Crystal  Symmetry  System  Theory  Remark  Result
silicon  -  complex of an interstitial Co atom and In at a substitutional site, charge 0, spin 1, about C3v symmetry, nucleus: Si with 3 Si at 2.33 to 2.34 Å, 1 In at 2.59 Å and 1 Co at 2.80 Å, 2.8 Å from the atom with the most spin, mean of 3 alike  r2SCAN on HSE06 geometries  the isotropic part lacks core polarization  ²⁹Si isotropic hyperfine coupling constant -19.3 MHz; anisotropic HF interaction constant b for ²⁹Si (defined by A∥ = a + 2b) -1.83 MHz
S-substituted monoclinic HfO2(-111) (0.8 S/nm² on O sites, starting from the bare surface)  -  recoil ejection of S from the surface, single recoil event of 8.819 eV, outermost S knocked outward at 0° to the surface normal, 3 S-Hf bonds to the substrate, 1.31 nm² supercell at 0 K  r2SCAN molecular dynamics  -  potential energy gained by the system at time 91.91 fs 7.75 eV
MgZnO2  Pmc21  interstitial N, an ordered alloy  r2SCAN  the spin is unsure; a lower state may be missing  no. of unpaired electrons for defect charge +3 0.0; no. of unpaired electrons for defect charge +2 1; no. of unpaired electrons for defect charge +1 2; no. of unpaired electrons for defect charge 0 1; no. of unpaired electrons for defect charge -1 0.0; local magnetic moment on the N atom in charge state +1, within its PAW sphere 0.82 Bohr magnetons
single interstitial Zn atom in a-SiBCN:H with 8% H  -  in the 0 charge state, mean over the most stable site of each cell  DD-PBE0 on r2SCAN geometries  not checked against measurements; the glass is a bond-switching model; the guest binds to a flaw of the glass in some cells; the glass settled further in some cells  solution energy with a gas-phase Zn atom as reference -2.17 eV
amorphous InGaZnO4 with 6.9 OH per nm²  -  reaction O-ZnCl* + H2O → O-Zn(OH)* + HCl (co-reactant's ligand exchange; following O-H* + ZnCl2 → O-ZnCl* + HCl; the grafted Zn is bonded to one O and one OH of the surface), 1.16 nm² cell  HSE06-D3(BJ)//r2SCAN+rVV10  one patch of a glass that a learned potential made  calculated thin-slab band gap with surface states for the starting surface 2.95 eV; highest occupied level of the slab relative to the vacuum level before the reaction -7.12 eV; position of the initial slab's lowest empty electronic state relative to E_vac -4.18 eV; calculated E_gap (thin slab, incl. surface states, after reaction, any gas product removed) 2.97 eV; vacuum-referenced highest occupied level of the reacted slab once any volatile product has desorbed -6.68 eV; lowest unoccupied orbital energy of the slab on the vacuum scale after the step, once any gaseous product has left -3.71 eV
cubic scandia  -  interstitial Ga atom, lowest-energy structure on the migration pathway  PBEsol  not checked against measurements  lowest principal value of the defect elastic dipole, q = +3, Fermi energy at the valence-band maximum (expansion positive) 9.2 eV; intermediate principal double-force moment of the defect (elastic dipole, positive = expansive), charge +3, Fermi level at the top of the valence band 9.2 eV; P_max(q = +3, EF = E_VBM), largest eigenvalue of the elastic dipole tensor (positive = expansion) 11.9 eV
a-GaZnO (Ga:Zn = 5:1)  -  O atom (bonded to 3 Ga; 2.58 Å from the defect) at interstitial H (charge -1; as a hydroxyl; nearest metals Zn at 2.5 Å, Ga at 2.5 Å, Zn at 2.6 Å, Ga at 2.8 Å and Ga at 3.0 Å)  LAK on r2SCAN geometries  such values missed their lab check; a learned potential made the glass; metals trap two of the electrons  NQCC C_Q for ¹⁷O 6.45 MHz
perovskite cell of 8 BaTiO3 units with co-substitution of 4 Ba by Y and 4 Ti by Al  -  one quasirandom arrangement, vanishing stress tensor, sp. gr. P1  PBEsol  not checked against measurements  calculated band-gap energy 2.52 eV
a bilayer of GaSe-type Ga2SSe (Se-Ga-Ga-S from the bottom) on SnS2 in AbC AccA stacking  -  sites lettered from the bottom, anions in capitals, strained to a common lattice  optB86b-vdW  not checked against measurements  calculated band-gap energy 0.69 eV
the aqueous cleavage of the B-O bond of B(OH)2-OSi(OH)3 (a cluster model of borosilicate glass) by HF2⁻  -  4 further explicit waters, etchant at 1 mol/L, associative path  PBE0-D3(BJ)/SMD//B3LYP-D4  this method missed its lab check  largest free energy barrier at 25 °C measured from the reactants or any preceding minimum 37.6 kJ mol⁻¹; log10 of the reaction rate per bond in 1/s from the Eyring equation at 25 °C with 1 M etchant 6.2
clean Ru(0001)  -  band of the symmetric stretch of H bonded to Ru and Si (mixed with the antisymmetric stretch of H bonded to Ru and Si; 2 modes per cell) at the reacting site before the step SiH3* → SiH2* + H* (earlier: SiH4 dissociates at its bond to H), simulation cell of 1.0 nm²  rev-vdW-DF2  not checked against measurements; other bonds also changed, which the equation doesn't show  infrared intensity per cell for polarization perpendicular to the surface 12 km/mol
4H-silicon carbide  -  complex of P incorporated on the Si sublattice and Mg incorporated on the Si sublattice, 4H polytype, charge +1, spin 1, on the quasi-cubic site of Si and the quasi-cubic site of Si, about C1 symmetry, nucleus: C with 3 Si at 1.85 to 1.87 Å and 1 Mg at 2.14 Å, 3.5 Å from the atom with the most spin  r2SCAN on HSE06 geometries  -  net spin within the atom's Voronoi cell 0.434 electrons
the reaction Mo(CH2CHCH2)Cp(CO)2* → Mo(CH2CHCH2)Cp(CO)* + CO* on Mo(321) precovered with 10.8 H per nm²  -  1.67 nm² cell  r2SCAN+rVV10//rev-vdW-DF2  the same calculation in rev-vdW-DF2 missed its lab check on clean surfaces' barriers; an adsorbate's ring lies on the surface, and has nearly left its metal; the saddle has no imaginary mode on a rigid slab  energy barrier for the surface reaction from the adsorbed initial state 0.37 eV
orthorhombic (Pca2_1) Hf0.5Zr0.5O2(001) ferroelectric capacitor with Ti-terminated TiN(111) electrodes at zero bias  -  8 cation planes thick, ordered alloy, rock-salt TiN strained to fit the film, abrupt single-domain model, polarization counted from cubic fluorite, with Ru in place of the metal of the electrode's first plane at its top interface, polarized toward the top interface, at the interface that the polarization points away from  r2SCAN+rVV10  not checked against measurements  areal density of contacts between oxygen in the film and titanium in the electrode 22.7 per nm²; minimum distance between O in the film and Ti in the electrode 2.06 angstrom; mean contact distance d(O_film–Ti_electrode) 2.15 angstrom; areal density of contacts between zirconium in the film and titanium in the electrode 13.9 per nm²; minimum distance between Zr in the film and Ti in the electrode 2.96 angstrom; mean contact distance d(Zr_film–Ti_electrode) 3.51 angstrom
amorphous In-Ga-Zn-O (In:Ga:Zn = 3:1:1)  -  Zn atom (bonded to 6 O; 3.56 Å from the defect) at an O vacancy (charge +2; the missing O was bonded to 2 In and 2 Zn; nearest metals Zn at 2.2 Å, In at 2.5 Å, Zn at 2.6 Å, In at 2.7 Å and Zn at 3.6 Å)  r2SCAN  not checked against measurements; a learned potential made the glass; without the cell's charged background, about 0.2 eV higher per unit of positive charge; with the core hole its sign may differ  ΔEB(Zn 1s, initial state) with respect to the pristine-film Zn average -0.10 eV; initial-state contribution to the Zn 1s binding energy shift, referenced to the same atom with no defect present 0.01 eV
scandium-doped HfO2 in the polar Pca2_1 phase, Sc on 6.25% of cation sites with compensating V_O on 1.56% of O sites  -  epitaxial constraint: polar phase (111), biaxial strain -2%, orientation of lowest energy for this phase, 1 SQS, Hf30Sc2O63  r2SCAN  not checked against measurements  energy relative to the polar orthorhombic Pca2_1 film -1.2 meV per formula unit
Zr(NH2)2F2 + NH3 → Zr(NH2)3F + HF (gas-phase protonolysis)  -  -  ωB97X-D3(BJ)  -  internuclear separation of the reacting Zr–F bond in the first reactant 1.92 angstrom; Zr–F Mayer bond order in the first reactant (reacting bond) 0.88; Hirshfeld charge q_Zr in reactant 1 0.90 e; bond distance d(H–N) (reactant 2, reacting bond) 1.01 angstrom; Mayer bond index for the H-N bond that reacts in the second reactant 1.00
thermal Ni ALD on Ni(111) (Ni(acac)2 + Zn(C2H5)2)  -  doses: 10 Pa for 2 s then 100 Pa for 10 s, with 5 s purges, acac: acetylacetonate  a mean-field microkinetic model on optB88-vdW//rev-vdW-DF2 (worse than guessing on published processes)  this model missed its lab check; the model has no sink for the precursor's carbon, so any that stays limits growth; no growth of Ni, with solid C favoured; that may be false, as this functional puts deposition too far uphill; the outcome rests on a by-product's vapour pressure, which is very unsure  net Ni growth per cycle at 100 °C 0.00 atoms/nm²
aqueous conversion of [Ru(C4H3O6)(OH)(H2O)2] (octahedral, triplet, ligand bound by 1 alcohol O and 2 carboxyl O, protonated at alcohol O) to [Ru(C4H4O6)(OH)2(H2O)] (trigonal bipyramidal, singlet, ligand bound by 1 alcohol O and 1 carboxyl O, protonated at alcohol O and carboxyl O)  -  balanced by liquid water; ligand, in any protonation state: L-tartrate  ωB97M-V/SMD//B3LYP-D4 with no outer waters  not checked against measurements  ΔG⦵ at 25 °C 9.1 kJ mol⁻¹
bare (110) face of InP  -  reacted Si2Cl6 (split into Cl5Si2 (on P) and Cl (on In)), surface coverage 0.68 nm⁻²  r2SCAN on r2SCAN+rVV10 geometries  other products may be lower  adsorbate-induced vacuum level shift relative to the adsorbate-free surface 0.15 eV
N dangling bond (backed by two Si and one Ga) near the interface of Si3N4 on the polar faces of Al0.25Ga0.75N  -  1.4 Å into the amorphous Si3N4 from interface 1, the metal face, (0001), of Al0.25Ga0.75N against Si3N4, total charge 0, reaction: N-H → bare N + H on a nearby anion  RPBE  one path at one site in one model; a route with other bond changes is lower; not checked against measurements  forward activation energy 1.14 eV; Ea,rev 0.18 eV
bulk GaAs (F-43m) in which 3.12% of the gallium sites are occupied by manganese (impurity density 6.9×10²⁰ cm⁻³)  -  neutral impurities periodically arranged on sites of -43m symmetry, undoped crystal's r2SCAN cell dimensions, no spin-orbit interaction  r2SCAN  the same calculation in HSE06 missed its lab check; the Fermi level is uncertain  increase in the optical gap ΔEg,opt 0.144 eV
bare anatase TiO2(101)  -  C atom (bonded to 2 H, C and S) of intact adsorbed EtSH, coverage 0.86 per nm²  HSE06 ΔSCF on r2SCAN+rVV10 geometries  not checked against measurements  C 1s core-level shift vs. C bonded to 2 H, C and S in gas-phase EtSH -0.44 eV
a-InZnO (In:Zn = 1:2)  -  Zn atom (bonded to 4 O; 3.72 Å from the defect) at an O vacancy with two H 4.3 Å away (charge 0; as two H on metals; the missing O was bonded to 4 In; the metals nearest to the vacant site are In at 2.2 Å, In at 2.7 Å, In at 2.7 Å, In at 2.9 Å and Zn at 3.0 Å)  LAK on r2SCAN geometries  such values missed their lab check; a learned potential made the glass; includes a lasting rearrangement of the glass  ⁶⁷Zn NQCC (C_Q) 11.1 MHz